Crystal	Symmetry	Case	Method	Remark	Result
CaZn2AlSi (100)	Imm2, No. 44	film thickness 12.0 Å	optPBE-vdW	-	density of states within about 0.2 eV of the Fermi energy 0.366 states/eV per atom
VPd2Cu	-	(110) film, ca. 8 Å thick, outermost copper exchanged for nickel	DFT (r2SCAN)	doubtful	density of states within about 0.2 eV of the Fermi energy 0.804 states/eV per atom; near-E_F spin polarization -4.45 %; largest on-site spin moment 2.204 μ_B
ZrTi3N4 (100)	I4/mmm, No. 139	film thickness 6.5 Å	EV93	-	density of states within about 0.2 eV of the Fermi energy 0.409 states/eV per atom
MgSc3Au2	P4/mmm	(110) surface, 9.7 Å film	hybrid DFT (HSE06)	-	density of states within about 0.2 eV of the Fermi energy 0.660 states/eV per atom
Y3Ag2Si4 (010)	C2/m, No. 12	film thickness 6.3 Å	hybrid DFT (HSE06)	-	density of states within about 0.2 eV of the Fermi energy 0.299 states/eV per atom
PdAgF4	-	(100) film, film thickness ca. 11 Å, Miller indices {110} in the underlying tetragonal lattice, Cl substitution at the outermost F positions	DFT (r2SCAN)	-	density of states within about 0.2 eV of the Fermi energy 0.493 states/eV per atom
Ru5Ir4 (100)	I4/mmm, No. 139	film thickness 4.0 Å	DFT (LDA)	-	density of states within about 0.2 eV of the Fermi energy 1.204 states/eV per atom
TaWN2 (110)	Cmc2_1, No. 36	film thickness 4.1 Å	BEEF-vdW	-	density of states within about 0.2 eV of the Fermi energy 0.623 states/eV per atom
Ti2ZnAl3	-	(100) film, about 8 Å thick (on the ordered crystal's own axes), with Sn for the outermost Al	vdW-DF-cx	-	density of states within about 0.2 eV of the Fermi energy 0.617 states/eV per atom
NiCu8	I4/mmm	-	DFT (r2SCAN)	-	density of states within about 0.2 eV of the Fermi energy 0.306 states/eV per atom
Sc2NbZn (110)	P4/mmm, No. 123	film thickness 4.3 Å	r2SCAN+SOC	-	density of states within about 0.2 eV of the Fermi energy 0.864 states/eV per atom
Co3Si2 (0001)	P-3m1, No. 164	film thickness 9.3 Å	DFT (r2SCAN)	-	density of states within about 0.2 eV of the Fermi energy 0.708 states/eV per atom
CaPdNiP2	-	(100) film, ca. 8 Å thick, outermost calcium exchanged for barium	DFT (r2SCAN)	-	density of states within about 0.2 eV of the Fermi energy 0.393 states/eV per atom
ScZrRh2	Fm-3m	(110) surface, 9.1 Å film	DFT (r2SCAN)	-	density of states within about 0.2 eV of the Fermi energy 0.500 states/eV per atom
Sc6IrSb2	P-62m, No. 189	-	rMS-RPBEl	-	density of states within about 0.2 eV of the Fermi energy 1.144 states/eV per atom
Ge2SbTe4	C2/m	(110) surface, 3.9 Å film	hybrid DFT (HSE06)	-	density of states within about 0.2 eV of the Fermi energy 0.374 states/eV per atom